Computed values

Task: estimate the r²SCAN+U result for CeNaO₂ in I4₁/amd, #141.
Answer: Ce 5d orbital occupancy per atom 1.3, band center ε_5d − E_VBM of occupied Ce states -4.61 eV, Ce 4f orbital occupancy per atom 1.2, band center ε_4f − E_VBM of occupied Ce states -0.41 eV, O 2p orbital occupancy per atom 4.9 and band center ε_2p − E_VBM of occupied O states -4.08 eV

Task: estimate the DFT-r2SCAN result for ZnAuPd₂Sc₄ in R3̄m, #166.
Answer: shortest Sc–Pd distance 2.78 Å, shortest Sc–Au distance 2.88 Å and shortest Sc–Zn distance 2.88 Å

Task: estimate the DFT-r2SCAN result for CaLaS2 in P4/mmm.
Answer: shear modulus 43.8 GPa, Young's modulus 109 GPa, ν 0.25, crystal density 4.12 g/cm3, bulk modulus (K) 73.2 GPa and Ranganathan–Ostoja-Starzewski anisotropy index 1.0

Task: estimate the DFT-r2SCAN result for Ag8GaAl4 in Amm2.
Answer: average Bader volume of Ag 19.0 Å^3, average Bader volume of Ga 17.6 Å^3 and average Bader volume of Al 11.9 Å^3

Task: estimate the r²SCAN+rVV10 result for Cd₂BaSbAs in P3m1, #156.
Answer: ΔEf -0.7 eV per atom

Task: estimate the DFT-r2SCAN result for TaGdBa₂O₆ in C2/m, #12.
Answer: shortest Ta–O distance 2.00 Å, shortest Gd–O distance 2.28 Å and shortest Ba–O distance 2.75 Å

Q: What does DFT-r2SCAN give for Ag₂Mg₃La in C2/m, #12?
A: The volume is 24 Å³ per atom.

Q: What does DFT-r2SCAN give for Ti₆BSe₂ in P6̄2m, #189?
A: The absorption cross section per unit volume of a small sphere in water from 400 to 700 nm is 14 μm²/μm³ and the absorption cross section per unit volume of a small sphere in water from 700 to 1350 nm is 3.9 μm²/μm³.